Relaxed structures from a DFT study of As on Ge's site next to Bi on Ge's site in Ge (Fd-3m); at the measured lattice

They can include metastable forms, forms that only their symmetry keeps from distorting, and reference structures, such as a clean host or a free molecule. Many lattices were held, and may come from another functional. Learned potentials proposed many of the starting structures, and made any amorphous part.

A supercell with the defect (1 As, 1 Bi and 214 Ge atoms), relaxed in r2SCAN:
216
Lattice="-16.9712 0.0001 0 -0.0001 16.9732 0 0 0 -16.9735" pbc="T T T"
Bi -1.887 9.427 -16.501
Ge -16.259 0.707 -16.265
Ge -10.59 0.724 -16.27
Ge -4.953 0.705 -16.265
Ge -13.423 3.527 -16.269
Ge -7.785 3.53 -16.263
Ge -2.124 3.526 -16.263
Ge -10.609 6.362 -16.265
Ge -13.42 9.196 -16.268
Ge -7.789 9.191 -16.263
Ge -10.608 12.028 -16.265
Ge -13.381 14.906 -16.259
Ge -7.788 14.864 -16.269
Ge -2.119 14.867 -16.268
Ge -16.261 6.337 -16.239
Ge -4.98 6.335 -16.246
Ge -4.978 12.026 -16.24
Ge -16.19 12.097 -16.216
Ge -12.013 2.118 -14.853
Ge -6.369 2.117 -14.852
Ge -0.705 2.117 -14.85
Ge -9.198 4.946 -14.852
Ge -9.197 10.611 -14.85
Ge -9.196 16.273 -14.853
Ge -14.835 4.931 -14.848
Ge -3.542 4.933 -14.845
Ge -0.685 7.711 -14.784
Ge -12.02 7.775 -14.848
Ge -6.382 7.773 -14.845
Ge -14.851 10.578 -14.839
Ge -3.603 10.63 -14.784
Ge -12.013 13.448 -14.85
Ge -0.737 13.436 -14.839
Ge -6.384 13.451 -14.848
Ge -14.839 16.274 -14.85
Ge -3.54 16.268 -14.848
Ge -13.435 0.713 -13.431
Ge -7.783 0.705 -13.434
Ge -2.123 0.705 -13.435
Ge -16.264 3.528 -13.43
Ge -10.609 3.532 -13.434
Ge -4.958 3.525 -13.43
Ge -2.141 6.335 -13.407
Ge -13.436 6.359 -13.432
Ge -7.79 6.357 -13.43
Ge -16.261 9.167 -13.41
Ge -10.609 9.192 -13.435
Ge -4.98 9.174 -13.407
Ge -13.442 12.026 -13.444
Ge -7.787 12.022 -13.43
Ge -2.148 12.026 -13.41
Ge -16.261 14.845 -13.443
Ge -10.601 14.852 -13.431
Ge -4.956 14.851 -13.432
Ge -14.846 2.123 -12.017
Ge -9.193 2.121 -12.022
Ge -3.536 2.117 -12.018
Ge -12.018 4.948 -12.021
Ge -6.367 4.947 -12.02
Ge -0.707 4.938 -12.01
Ge -14.836 7.775 -12.003
Ge -9.198 7.779 -12.018
Ge -3.542 7.773 -12.005
Ge -12.021 10.614 -12.029
Ge -6.377 10.609 -12.01
Ge -0.712 10.604 -12.02
Ge -14.853 13.434 -12.023
Ge -9.192 13.441 -12.017
Ge -3.54 13.451 -12.003
Ge -12.017 16.27 -12.027
Ge -6.366 16.269 -12.021
Ge -0.702 16.266 -12.029
Ge -16.262 0.705 -10.609
Ge -10.608 0.706 -10.607
Ge -4.953 0.705 -10.604
Ge -13.433 3.534 -10.606
Ge -7.782 3.532 -10.605
Ge -2.125 3.53 -10.602
Ge -16.265 6.358 -10.6
Ge -10.609 6.362 -10.604
Ge -4.958 6.357 -10.597
Ge -13.423 9.196 -10.6
Ge -7.785 9.19 -10.602
Ge -2.124 9.191 -10.598
Ge -16.268 12.019 -10.606
Ge -10.609 12.025 -10.609
Ge -4.957 12.022 -10.6
Ge -13.434 14.853 -10.617
Ge -7.781 14.854 -10.606
Ge -2.119 14.864 -10.6
Ge -12.019 2.122 -9.194
Ge -6.365 2.121 -9.194
Ge -0.7 2.13 -9.203
Ge -14.845 4.945 -9.195
Ge -9.193 4.95 -9.194
Ge -3.536 4.946 -9.189
Ge -12.014 7.781 -9.191
Ge -6.369 7.779 -9.189
Ge -0.705 7.778 -9.189
Ge -14.845 10.61 -9.194
Ge -9.184 10.616 -9.203
Ge -3.537 10.611 -9.189
Ge -12.019 13.444 -9.201
Ge -6.37 13.441 -9.195
Ge -0.705 13.442 -9.194
Ge -14.843 16.269 -9.201
Ge -9.193 16.268 -9.194
Ge -3.534 16.273 -9.191
Ge -13.434 0.707 -7.779
Ge -7.78 0.706 -7.779
Ge -2.118 0.724 -7.797
Ge -16.262 3.537 -7.777
Ge -10.608 3.534 -7.779
Ge -4.953 3.532 -7.777
Ge -13.435 6.359 -7.786
Ge -7.783 6.362 -7.777
Ge -2.123 6.362 -7.777
Ge -16.259 9.192 -7.779
Ge -10.59 9.197 -7.797
Ge -4.953 9.192 -7.777
Ge -13.43 12.028 -7.786
Ge -7.778 12.025 -7.777
Ge -2.123 12.028 -7.779
Ge -16.259 14.858 -7.786
Ge -10.607 14.853 -7.779
Ge -4.956 14.852 -7.786
Ge -14.842 2.129 -6.367
Ge -9.193 2.122 -6.367
Ge -3.534 2.118 -6.373
Ge -6.366 4.948 -6.368
Ge -12.017 4.955 -6.369
Ge -0.702 4.956 -6.365
Ge -14.839 7.777 -6.373
Ge -9.196 7.781 -6.373
Ge -3.54 7.775 -6.366
Ge -11.988 10.618 -6.399
Ge -6.359 10.613 -6.365
Ge -0.697 10.619 -6.371
Ge -14.846 13.441 -6.374
Ge -9.186 13.444 -6.367
Ge -3.538 13.448 -6.373
Ge -12.021 16.266 -6.365
Ge -6.36 16.27 -6.369
Ge -0.698 16.299 -6.399
Ge -16.259 0.714 -4.957
Ge -10.607 0.707 -4.953
Ge -4.956 0.713 -4.951
Ge -13.434 3.545 -4.952
Ge -7.781 3.534 -4.953
Ge -2.119 3.527 -4.963
Ge -10.601 6.359 -4.951
Ge -13.382 9.187 -5.005
Ge -7.788 9.196 -4.963
Ge -2.119 9.196 -4.966
Ge -16.257 12.03 -4.952
Ge -10.6 12.028 -4.957
Ge -13.436 14.851 -4.95
Ge -7.77 14.853 -4.952
Ge -2.128 14.905 -5.004
Ge -16.261 6.371 -4.944
Ge -4.956 6.359 -4.95
Ge -4.944 12.025 -4.944
Ge -3.54 4.931 -3.55
Ge -6.384 7.775 -3.55
Ge -14.785 10.592 -3.601
Ge -0.724 13.502 -3.601
Ge -12.019 2.128 -3.544
Ge -6.37 2.123 -3.54
Ge -0.705 2.122 -3.541
Ge -9.192 4.945 -3.54
Ge -14.853 4.951 -3.533
Ge -12.013 7.777 -3.547
Ge -0.737 7.767 -3.535
Ge -9.192 10.611 -3.541
Ge -3.548 10.578 -3.535
Ge -12.013 13.442 -3.541
Ge -6.364 13.434 -3.533
Ge -14.845 16.275 -3.541
Ge -9.186 16.268 -3.543
Ge -3.538 16.274 -3.547
Ge -16.19 9.144 -2.196
Ge -2.172 12.097 -2.196
Ge -13.43 0.714 -2.127
Ge -7.778 0.705 -2.124
Ge -2.123 0.706 -2.127
Ge -16.268 3.534 -2.118
Ge -10.609 3.536 -2.124
Ge -4.957 3.528 -2.121
Ge -2.148 6.337 -2.125
Ge -13.443 6.371 -2.124
Ge -7.787 6.358 -2.121
Ge -10.608 9.192 -2.127
Ge -4.978 9.167 -2.125
Ge -13.434 12.03 -2.129
Ge -7.781 12.019 -2.118
Ge -4.944 14.845 -2.124
Ge -16.257 14.853 -2.129
Ge -10.601 14.857 -2.127
As -16.953 11.333 -1.431
Ge -14.845 2.122 -0.71
Ge -9.184 2.131 -0.715
Ge -3.537 2.117 -0.71
Ge -6.377 4.938 -0.708
Ge -0.711 4.948 -0.703
Ge -12.021 4.956 -0.712
Ge -3.604 7.711 -0.729
Ge -14.851 7.767 -0.677
Ge -9.197 7.778 -0.71
Ge -12.015 10.619 -0.718
Ge -6.367 10.604 -0.703
Ge -9.192 13.442 -0.709
Ge -3.548 13.436 -0.677
Ge -14.785 13.502 -0.691
Ge -11.988 16.3 -0.717
Ge -6.359 16.266 -0.712
Ge -0.697 16.272 -0.718
